Simulation summary

With r²SCAN, we obtain for MoIr2Zn in P4/mmm a reflectance at 450 nm of 58 %, a reflectance at 550 nm of 65 %, a reflectance at 633 nm of 64 % and a reflectance at 650 nm of 64 %.

With r²SCAN+U, we obtain for NiGdB$_{5}$O$_{10}$ in P2$_{1}$/c, #14 a shear modulus of elasticity of 82.3 GPa, an elastic modulus of 212 GPa, a ν of 0.29, a mass per unit volume of 4.69 g/cm^3, a bulk modulus −V(∂P/∂V) of 164 GPa and a universal anisotropy index (5G_V/G$_{R}$ + K$_{V}$/K$_{R}$ − 6) of 0.57.